Lu2CuN3 (lutetium copper nitride) (space group Immm, #71) by HSE06 => calculated Eg 0.00 eV
intermetallic La4Pd3Rh (space group P-1, #2), (001) in-plane biaxial strain of -1% by HSE06 => calculated Eg 0.00 eV
NbMoSe5 (niobium molybdenum selenide) (space group P21/m, #11), using the NbCrSe5 cell parameters by HSE06 => calculated Eg 0.00 eV
C3H3N7S3 (space group P-1, #2) by HSE06+D3(BJ) => calculated Eg 1.74 eV
KHF2 (space group C2/m), on the lattice of TlHF2 by HSE06 => calculated Eg 8.16 eV
intermetallic CaCu6Ga2 (space group P4/mmm, #123), using the CaCu6Si2 cell parameters by HSE06 => calculated Eg 0.00 eV
Ga1 In1 N1 Sb1 (space group P3m1, #156), pressurized to 12 GPa by optB88-vdW => calculated Eg 0.00 eV
C16H22O8 (space group P-1, #2), pressurized to 3 GPa by evGW@r2SCAN => calculated Eg 5.92 eV
intermetallic LiNbIrAl (space group P-42m, #111) by HSE06 => calculated Eg 0.00 eV
CoPd2PtS6 (cobalt palladium platinum sulfide) (space group R-3, #148), using the CoPd2PtSe6 cell parameters by HSE06 => calculated Eg 0.00 eV
FrCrS2 (space group R-3m), spins up-up-down-down by r2SCANh => calculated Eg 2.19 eV
intermetallic ScPd2Ga7 (space group I4/mmm, #139) by r2SCAN => calculated Eg 0.00 eV
Al5 Ga1 In2 S4 Te4 (space group Cm, #8), (100) in-plane biaxial strain of +2.4% by B3LYP => calculated Eg 1.27 eV
intermetallic AuZn (space group P21/m, #11) by HISS => calculated Eg 0.00 eV; vs lab value: AuZn (CsCl type, Pm-3m): band gap = 0 eV (a metal, no gap)
CsGeO6Cl (space group P312), +0.8% uniaxial strain along [11-20] by r2SCAN => calculated Eg 2.37 eV
intermetallic Zr3Fe2Cu (space group Cmmm, #65), (001) plane strained biaxially by +2%, remaining dimensions unchanged by r2SCAN => calculated Eg 0.00 eV
Na3VTe4 (sodium vanadium telluride) (space group R3m, #160), pressurized to 4.5 GPa by sX-LDA => calculated Eg 0.55 eV
Pb3Mg2S5 (lead magnesium sulfide) (space group I4/mmm, #139) by HISS+SOC => calculated Eg 0.72 eV
ScTiTaO6 (scandium titanium tantalum oxide) (space group P-31c, #163) by DD-r2SCANH => calculated Eg 4.95 eV
intermetallic Fe3MnNi12 (space group P4/mmm, #123) by r2SCAN => calculated Eg 0.00 eV
intermetallic BaAu2AlSn (space group P4/nmm, #129), pressurized to 2 GPa by HSE06 => calculated Eg 0.00 eV
As7 Bi1 S12 (space group Pm, #6), using the BiAs7Se12 cell parameters by HSE06+D3(BJ) => calculated Eg 1.42 eV
S1 Sc2 Se2 (space group Immm, #71) by r2SCAN0 => calculated Eg 2.16 eV
trigonal BaSi2, (11-20) in-plane biaxial strain of -0.75% by N12-SX => calculated Eg 0.00 eV; vs lab value: unstrained BaSi2 (orthorhombic, BaSi2 type, Pnma): band gap = 1.3 eV (300 K, indirect; one of two listed values)